Computed values

Task: estimate the rVV10 result for rhombohedral Sc2Bi2STe5 [R3m, no. 160].
Answer: formation energy -0.72 eV per atom

Q: What does MACE-MPA-0 (machine-learned potential) give for tetragonal Zn3Pd2Ti [P4mm, no. 99]?
A: The formation energy is -0.42 eV per atom.

Q: What does r²SCAN+rVV10 give for NbNi2In [Fm-3m]?
A: The formation energy is -0.22 eV per atom.

Q: What does DFT-PBEsol give for cubic AlRh7 [Fm-3m, no. 225]?
A: The formation energy is -0.27 eV per atom.

Task: estimate the WC result for Zr4Fe4AlGa [C2/m].
Answer: formation energy -0.33 eV per atom

Task: estimate the GAM result for MoPd3Zn2 [P4/mmm].
Answer: formation energy -0.31 eV per atom

Q: What does DFT (r2SCAN) give for Ca2AgSn [Fm-3m]?
A: The formation energy is -0.57 eV per atom.

Task: estimate the OFR2 result for ScNbV2P2 [I4mm].
Answer: formation energy -1.01 eV per atom

Task: estimate the DFT-PBEsol result for monoclinic ordered In0.5Ga1.5O3 [Cm, no. 8].
Answer: formation energy -1.84 eV per atom

Task: estimate the r²SCAN+rVV10 result for orthorhombic Cd2BaO3 [Immm, no. 71].
Answer: formation energy -1.75 eV per atom

Q: What does HSE06+D3(BJ) give for monoclinic SbNTe [P21/c, no. 14]?
A: The formation energy is 0.09 eV per atom.

Task: estimate the DFT (LDA) result for rhombohedral ZnPb4S4Se [R3m, no. 160].
Answer: formation energy -0.56 eV per atom

Task: estimate the DFT-PBEsol result for NaYIn2Cl6 [R3].
Answer: formation energy -1.64 eV per atom

Task: estimate the r²SCAN+SOC result for rhombohedral Ta6C3N [R3, no. 146].
Answer: formation energy -0.79 eV per atom

Task: estimate the DFT (LDA) result for triclinic GaAl2SbAs2 [P1, no. 1].
Answer: formation energy -0.31 eV per atom

Q: What does DFT (r2SCAN) give for monoclinic SnPbO3 [C2/m, no. 12] (remark: doubtful: it includes the strain energy of another functional's geometry)?
A: The formation energy is -1.56 eV per atom.

Q: What does N12 give for orthorhombic AuLaS2 [Pmma, no. 51]?
A: The formation energy is -1.24 eV per atom.

Q: What does DFT-PBEsol give for tetragonal Co2GeS4 [I-42m, no. 121]?
A: The formation energy is -0.32 eV per atom.

Q: What does PET-OMat-S (machine-learned potential) give for hexagonal ZnPtMg4Ge2 [P-6m2, no. 187]?
A: The formation energy is -0.26 eV per atom.

Task: estimate the DFT (LDA) result for orthorhombic V4N [Cmmm, no. 65] (remark: doubtful: it includes the strain energy of another functional's geometry).
Answer: formation energy -0.69 eV per atom

Task: estimate the PET-OMAD-S (machine-learned potential) result for antifluorite Be2Si.
Answer: formation energy 0.22 eV per atom

Q: What does DFT-PBEsol give for orthorhombic GaRuMg [Pmmm, no. 47]?
A: The formation energy is -0.19 eV per atom.

Q: What does MS2 give for Nb2MoAl9 [Fmmm] (remark: doubtful: it includes the strain energy of another functional's geometry)?
A: The formation energy is -0.38 eV per atom.

Q: What does DFT (r2SCAN) give for orthorhombic In3AlAs2Bi2 [Fmm2, no. 42]?
A: The formation energy is -0.21 eV per atom.